DFT results

1. wurtzite GaN with 4.17% Ca and 2.08% Nb on the cation sublattice, stress-free, one quasi-random Ga45Ca2NbN48 cell: LDA (remark: not checked against measurements) longitudinal sound speed along c at open circuit 7.77 km/s